Simulation summary

Q: What does HISS give for the F dopant at the O site of amorphous In-Zn-O with cation ratio In:Zn = 2:1 (O site, originally CN = 3 with r(O–In) = 2.05, 2.11, 2.13 Å) (remark: a learned potential made the glass; not checked against measurements; one site in one model; includes a lasting rearrangement of the glass)?
A: The Fermi level, counted upwards from the conduction band minimum, at which the ion takes two electrons and parts into a neutral O vacancy and a distant ion (charge +1) is 0.58 eV.